DFT results

Cd4Te3O11(TeO3) (space group P-1) by r2SCAN meta-GGA -> closest Te–O contact distance 1.86 Å, closest Cd–O contact distance 2.15 Å